DFT results

| Formula | Symmetry | System | Theory | Result |
|---|---|---|---|---|
| 3R-MoTe2 | R3m, rhombohedral | Re at the Mo position (Re_{Mo}) | r2SCAN+rVV10 with HSE06 band edges | emission width at 300 K (hole capture at charge 0) 0.23 eV |
| ZrRuIrGa | F-43m | (110) surface, ending in ZrRuIrGa over ZrRuIrGa | r2SCAN | surface energy 2.20 J/m² |
| Zn2Si2AsP3 | C2, monoclinic | antisite As on the P sublattice (As_{P}), 4c site at fractional coordinates (0.25, 0.76, 0.27), growth optimized for forming this defect | r2SCAN with HSE06 band edges | formation energy with Fermi level in mid gap 0.04 eV |
| BaVOF4 | Fdd2, orthorhombic | (010) surface plane, outermost layer F, subsurface OF | r2SCAN+U | surface energy 0.27 J/m² |
| ZnSeO3 | Pnma, orthorhombic | N at the O position (N_{O}), 8d: 0.19, 0.08, 0.37 | r2SCAN with HSE06 band edges | zero phonon line (electron capture at charge 0) 3.46 eV; relaxation energy (electron capture at charge 0) 1.07 eV; mean phonon energy (electron capture at charge 0) 54 meV; lower bound on the Huang Rhys factor (electron capture at charge 0) 19.9; classical barrier to nonradiative capture (electron capture at charge 0) 1.32 eV; emission peak if radiative (electron capture at charge 0) 2.38 eV |
| cubic K2TeCl6 | - | - | r2SCAN+rVV10 | formation energy -1.51 eV per atom |
| LuGdO3 | Ia-3, cubic | substitutionally disordered alloy | r2SCAN | mixing energy 9.1 meV/atom; interaction parameter 0.091 eV per shared site; net spin moment 0.00 μB/atom; density 8.53 g/cm³; volume above Vegard's law 0.0 % |
| Rh0.25Hf0.75Sn | P213, cubic | substitutionally disordered alloy | r2SCAN | volume 21.2 Å³ per atom |